cubic Rh$_2$ZnGe (Fm-3m) by MACE-MPA-0 (machine-learned potential) => E$_f$ -0.51 eV atom⁻¹
cubic LiRhIn$_2$ (Fm-3m) by vdW-DF => lowest optical phonon frequency at Γ (imaginary shown as negative) 111.2 1/cm
tetragonal Al$_2$SiTe (I-42d), shear strain of +0.75% between the [001] and [100] directions by r2SCAN => lowest optical phonon frequency at Γ (imaginary shown as negative) 81.07 1/cm
Mg2NbN3 (Cmcm) by DD-r²SCANH => computed E$_g$ 2.98 eV
CaCu5-type SrPt$_5$ by LAK => density of states N(E) averaged over approximately E$_F$ ± 0.2 eV 0.559 states/eV per atom
Sr2Ir3Ag (R-3m) by HSE06 => computed E$_g$ 0.00 eV
tetragonal LaFe$_2$In$_2$B (P4/mmm) by HSE06 => volume per atom 17.0 Å^3/atom
Heusler MnCu$_2$Sb by PBEsol+DMFT => computed E$_g$ 0.00 eV
hexagonal HfZrCTe (P6$_3$mc) by r2SCAN => room-temperature resistivity 16.9 micro-ohm cm
AlB2-type NbB2 (P6/mmm) by WC+SOC => density of states N(E) averaged over approximately E$_F$ ± 0.2 eV 0.342 states/eV per atom, Fermi-surface average of v$_F$ 8.185 10⁵ m/s
tetragonal Mn$_2$RhGe (P4/mmm) by r2SCAN => lowest optical phonon frequency at Γ (imaginary shown as negative) 139.9 1/cm
rhombohedral MoV$_2$S$_6$ (R-3) by vdW-DF => density of states N(E) averaged over approximately E$_F$ ± 0.2 eV 0.686 states/eV per atom